Calculated properties

## monoclinic (P21/c) Hf0.5Zr0.5O2, clamped to the polar phase's (011) plane at +2% biaxial strain, in its own lowest orientation, one quasi-random Hf16Zr16O64 cell
r2SCAN+rVV10 results
remark: not checked against measurements
shortest edge of the pseudocubic cell: 4.917 Å
middle edge of the pseudocubic cell: 5.030 Å
longest edge of the pseudocubic cell: 5.355 Å

## monoclinic (P21/c) HfO2 with Sr on 3.12% of the cation sites and compensating vacancies on 1.56% of the O sites, stress-free, one quasi-random Hf31SrO63 cell
DFT-PBEsol results
remark: not checked against measurements
shortest edge of the pseudocubic cell: 5.110 Å
middle edge of the pseudocubic cell: 5.189 Å
longest edge of the pseudocubic cell: 5.285 Å

## monoclinic ZrO2 (space group P21/c) in which lanthanum substitutes for 6.25% of the cations, filling one by one consecutive cation layers normal to b of the polar phase, and 1.56% of the oxygen sites are left empty to compensate, Zr30La2O63 periodic cell, no epitaxial constraint, relaxed lattice
r2SCAN+rVV10 results
remark: not checked against measurements
shortest edge of the pseudocubic cell: 5.149 Å
middle edge of the pseudocubic cell: 5.263 Å
longest edge of the pseudocubic cell: 5.297 Å

## monoclinic (P21/c) ZrO2 with Si on 6.25% of the cation sites, clamped to the polar phase's (111) plane at 0% biaxial strain, in its own lowest orientation, one quasi-random Zr30Si2O64 cell
r2SCAN+rVV10 results
remark: not checked against measurements; the monoclinic phase is strongly distorted
shortest edge of the pseudocubic cell: 5.056 Å
middle edge of the pseudocubic cell: 5.220 Å
longest edge of the pseudocubic cell: 5.420 Å

## antipolar orthorhombic ZrO2 (Pbca) with 12.5 cat.% Y, 6.25 cat.% Si and charge-compensating oxygen vacancies (3.12% of O sites), 0 GPa, Zr26Y4Si2O62 quasirandom supercell, single configuration
DFT-r2SCAN results
remark: not checked against measurements
shortest edge of the pseudocubic cell: 5.091 Å
middle edge of the pseudocubic cell: 5.137 Å
longest edge of the pseudocubic cell: 5.265 Å

## monoclinic (P21/c) ZrO2 with Ca on 3.12% of the cation sites and compensating vacancies on 1.56% of the O sites, clamped to the polar phase's (001) plane at +2% biaxial strain, in its own lowest orientation, one quasi-random Zr31CaO63 cell
r2SCAN+rVV10 results
remark: not checked against measurements
shortest edge of the pseudocubic cell: 5.165 Å
middle edge of the pseudocubic cell: 5.166 Å
longest edge of the pseudocubic cell: 5.378 Å

## monoclinic (P21/c) ZrO2 with Ba on 3.12% of the cation sites and compensating vacancies on 1.56% of the O sites, stress-free, one quasi-random Zr31BaO63 cell
DFT (LDA) results
remark: not checked against measurements
shortest edge of the pseudocubic cell: 5.083 Å
middle edge of the pseudocubic cell: 5.208 Å
longest edge of the pseudocubic cell: 5.244 Å

## tetragonal (P42/nmc) HfO2 with Si on 12.5% of the cation sites, with the dopants filling adjacent cation planes in turn, normal to the polar phase's b axis, stress-free, Hf28Si4O64 cell
DFT-r2SCAN results
remark: not checked against measurements
shortest edge of the pseudocubic cell: 4.974 Å
middle edge of the pseudocubic cell: 5.043 Å
longest edge of the pseudocubic cell: 5.151 Å

## tetragonal (P42/nmc) ZrO2 with Si on 6.25% of the cation sites and Sn on 6.25% of the cation sites, stress-free, one quasi-random Zr28Si2Sn2O64 cell
DFT-PBEsol results
remark: not checked against measurements; the tetragonal cell is distorted, and is tetragonal only on average
shortest edge of the pseudocubic cell: 5.045 Å
middle edge of the pseudocubic cell: 5.057 Å
longest edge of the pseudocubic cell: 5.235 Å

## antipolar orthorhombic (Pbca) ZrO2 with Y on 12.5% of the cation sites and compensating vacancies on 3.12% of the O sites, with the dopants filling adjacent cation planes in turn, normal to the polar phase's b axis, Zr28Y4O62 periodic cell, no epitaxial constraint, relaxed lattice
DFT-r2SCAN results
shortest edge of the pseudocubic cell: 5.102 Å
middle edge of the pseudocubic cell: 5.144 Å
longest edge of the pseudocubic cell: 5.265 Å

## monoclinic (P21/c) Hf0.5Zr0.5O2 where Gd occupies 6.25% of the cation sites and F occupies 3.12% of the anion sites, 0 GPa, Hf15Zr15Gd2O62F2 quasirandom supercell, single configuration
DFT-PBEsol results
remark: not checked against measurements
shortest edge of the pseudocubic cell: 5.147 Å
middle edge of the pseudocubic cell: 5.211 Å
longest edge of the pseudocubic cell: 5.308 Å

## non-polar orthorhombic (Pbcn) HfO2 with V on 3.12% of the cation sites and N on 1.56% of the anion sites, stress-free, one quasi-random Hf31VO63N cell
DFT-PBEsol results
remark: not checked against measurements
shortest edge of the pseudocubic cell: 4.894 Å
middle edge of the pseudocubic cell: 5.183 Å
longest edge of the pseudocubic cell: 5.710 Å

## antipolar o-HfO2 (Pbca), polar-phase (101) in-plane lattice, ε_∥ = 0%, this phase in its lowest-energy epitaxial orientation
DFT-r2SCAN results
remark: not checked against measurements
shortest edge of the pseudocubic cell: 5.030 Å
middle edge of the pseudocubic cell: 5.060 Å
longest edge of the pseudocubic cell: 5.226 Å

## (In, Nb) co-doped monoclinic ZrO2 (P21/c) with 12.5% In and 12.5% Nb on the cation sites, 0 GPa, Zr24In4Nb4O64 quasirandom supercell, single configuration
DFT-r2SCAN results
remark: not checked against measurements
shortest edge of the pseudocubic cell: 5.141 Å
middle edge of the pseudocubic cell: 5.201 Å
longest edge of the pseudocubic cell: 5.336 Å

## Y/Ta-codoped HfO2 in the antipolar Pbca phase, 3.12 cation% Y and 3.12 cation% Ta, 0 GPa, Hf30YTaO64 quasirandom supercell, single configuration
DFT-PBEsol results
remark: not checked against measurements
shortest edge of the pseudocubic cell: 4.996 Å
middle edge of the pseudocubic cell: 5.051 Å
longest edge of the pseudocubic cell: 5.221 Å

## P21/c monoclinic phase of Hf0.5Zr0.5O2 with Te dopants occupying 12.5% of cation sites, 0 GPa, Hf14Zr14Te4O64 quasirandom supercell, single configuration
DFT-PBEsol results
remark: not checked against measurements
shortest edge of the pseudocubic cell: 5.156 Å
middle edge of the pseudocubic cell: 5.196 Å
longest edge of the pseudocubic cell: 5.351 Å

## HfO2 in the tetragonal P42/nmc structure with Gd replacing 6.25% of the cations, charge-balanced by vacancies on 1.56% of the O sites, polar-phase (111) in-plane lattice, ε_∥ = +2%, this phase in its lowest-energy epitaxial orientation, single quasirandom Hf30Gd2O63 supercell
DFT (LDA) results
remark: not checked against measurements; the tetragonal cell is distorted, and is tetragonal only on average
shortest edge of the pseudocubic cell: 5.052 Å
middle edge of the pseudocubic cell: 5.067 Å
longest edge of the pseudocubic cell: 5.147 Å

## P42/nmc tetragonal ZrO2:(Ga,F), Ga on 12.5% of cation sites, F on 6.25% of anion sites, 0 GPa, Zr28Ga4O60F4 quasirandom supercell, single configuration
DFT-r2SCAN results
remark: not checked against measurements
shortest edge of the pseudocubic cell: 5.073 Å
middle edge of the pseudocubic cell: 5.077 Å
longest edge of the pseudocubic cell: 5.270 Å

## tetragonal (P42/nmc) Hf0.5Zr0.5O2 with Sc on 18.8% of the cation sites and compensating vacancies on 4.69% of the O sites, stress-free, one quasi-random Hf13Zr13Sc6O61 cell
DFT-HSE06 results
remark: not checked against measurements; the tetragonal cell is distorted, and is tetragonal only on average; nearer to cubic than to tetragonal
shortest edge of the pseudocubic cell: 5.082 Å
middle edge of the pseudocubic cell: 5.086 Å
longest edge of the pseudocubic cell: 5.092 Å

## tetragonal (P42/nmc) Hf0.5Zr0.5O2 with Y on 6.25% of the cation sites and compensating vacancies on 1.56% of the O sites, clamped to the polar phase's (111) plane at 0% biaxial strain, in its own lowest orientation, one quasi-random Hf15Zr15Y2O63 cell
r2SCAN+rVV10 results
remark: not checked against measurements
shortest edge of the pseudocubic cell: 5.076 Å
middle edge of the pseudocubic cell: 5.090 Å
longest edge of the pseudocubic cell: 5.182 Å

## P42/nmc-phase ZrO2 (tetragonal), polar-phase (101) in-plane lattice, ε_∥ = -1%, this phase in its lowest-energy epitaxial orientation
DFT-r2SCAN results
remark: not checked against measurements
shortest edge of the pseudocubic cell: 5.021 Å
middle edge of the pseudocubic cell: 5.108 Å
longest edge of the pseudocubic cell: 5.236 Å

## Pbcn-HfO2 containing 3.12 at.% Nb (cation basis) and 1.56 at.% N (anion basis), 0 GPa, Hf31NbO63N quasirandom supercell, single configuration
DFT (LDA) results
remark: not checked against measurements
shortest edge of the pseudocubic cell: 4.878 Å
middle edge of the pseudocubic cell: 5.144 Å
longest edge of the pseudocubic cell: 5.647 Å

## Ca-doped polar orthorhombic Hf0.5Zr0.5O2 (Pca2₁) with Ca on 3.12% of cation sites and charge-compensating vacancies on 1.56% of O sites, polar-phase (001) in-plane lattice, ε_∥ = +1%, this phase in its lowest-energy epitaxial orientation, single quasirandom Zr16Hf15CaO63 supercell
r2SCAN+rVV10 results
remark: not checked against measurements
shortest edge of the pseudocubic cell: 5.022 Å
middle edge of the pseudocubic cell: 5.095 Å
longest edge of the pseudocubic cell: 5.306 Å

## HfO2 in the tetragonal P42/nmc structure with Ga replacing 18.8% of the cations, charge-balanced by vacancies on 4.69% of the O sites, 0 GPa, Hf26Ga6O61 quasirandom supercell, single configuration
r2SCAN+rVV10 results
remark: not checked against measurements; the tetragonal cell is distorted, and is tetragonal only on average
shortest edge of the pseudocubic cell: 5.029 Å
middle edge of the pseudocubic cell: 5.057 Å
longest edge of the pseudocubic cell: 5.141 Å

## ZrO2:Tb (6.25 cat%) in the monoclinic P21/c phase with compensating V_O on 1.56% of sites, 0 GPa, Zr30Tb2O63 quasirandom supercell, single configuration
DFT-HSE06 results
remark: not checked against measurements
shortest edge of the pseudocubic cell: 5.185 Å
middle edge of the pseudocubic cell: 5.208 Å
longest edge of the pseudocubic cell: 5.348 Å

## Sr/Ta co-doped tetragonal ZrO2 (P42/nmc) with 3.12% Sr and 6.25% Ta on the cation sites, 0 GPa, Zr29Ta2SrO64 quasirandom supercell, single configuration
DFT-HSE06 results
remark: not checked against measurements; the tetragonal cell is distorted, and is tetragonal only on average
shortest edge of the pseudocubic cell: 5.090 Å
middle edge of the pseudocubic cell: 5.096 Å
longest edge of the pseudocubic cell: 5.221 Å

## monoclinic (P21/c) ZrO2 with La on 12.5% of the cation sites and compensating vacancies on 3.12% of the O sites, clamped to the polar phase's (001) plane at +2% biaxial strain, in its own lowest orientation, one quasi-random Zr28La4O62 cell
DFT-PBEsol results
remark: not checked against measurements
shortest edge of the pseudocubic cell: 5.219 Å
middle edge of the pseudocubic cell: 5.230 Å
longest edge of the pseudocubic cell: 5.362 Å

## ZrO2:Sr (3.12 cat%) in the monoclinic P21/c phase with compensating V_O on 1.56% of sites, polar-phase (111) in-plane lattice, ε_∥ = +3%, this phase in its lowest-energy epitaxial orientation, single quasirandom Zr31SrO63 supercell
DFT-r2SCAN results
remark: not checked against measurements
shortest edge of the pseudocubic cell: 5.024 Å
middle edge of the pseudocubic cell: 5.201 Å
longest edge of the pseudocubic cell: 5.379 Å

## polar orthorhombic (Pca21) HfO2 with Si on 6.25% of the cation sites, clamped to the polar phase's (111) plane at -1% biaxial strain, in its own lowest orientation, one quasi-random Hf30Si2O64 cell
DFT-r2SCAN results
remark: not checked against measurements
shortest edge of the pseudocubic cell: 4.983 Å
middle edge of the pseudocubic cell: 5.026 Å
longest edge of the pseudocubic cell: 5.282 Å

## monoclinic (P21/c) HfO2 with La on 12.5% of the cation sites and compensating vacancies on 3.12% of the O sites, with the dopants clustered on neighbouring sites, stress-free, Hf28La4O62 cell
DFT (LDA) results
remark: not checked against measurements
shortest edge of the pseudocubic cell: 5.129 Å
middle edge of the pseudocubic cell: 5.145 Å
longest edge of the pseudocubic cell: 5.289 Å

## antipolar orthorhombic Hf0.5Zr0.5O2 (Pbca) with 3.12 cat.% La, 3.12 cat.% Sc and charge-compensating oxygen vacancies (1.56% of O sites), 0 GPa, Hf15Zr15LaScO63 quasirandom supercell, single configuration
DFT-r2SCAN results
remark: not checked against measurements
shortest edge of the pseudocubic cell: 5.033 Å
middle edge of the pseudocubic cell: 5.105 Å
longest edge of the pseudocubic cell: 5.261 Å

## (Sc, P) co-doped monoclinic HfO2 (P21/c) with 9.38% Sc and 9.38% P on the cation sites, 0 GPa, Hf26Sc3P3O64 quasirandom supercell, single configuration
DFT-r2SCAN results
remark: not checked against measurements
shortest edge of the pseudocubic cell: 5.106 Å
middle edge of the pseudocubic cell: 5.130 Å
longest edge of the pseudocubic cell: 5.335 Å